Computed values

Compound	Case	Theory	Remark	E_des of the etch product [eV]
ZnF₂(110)	reaction Zn(OiPr)2* → Zn vacancy + Zn(OiPr)2(g) at a top Zn atom (originally bonded to 5 F), 1.65 nm² cell	r²SCAN+rVV10	not checked against measurements; a state may be metastable	4.41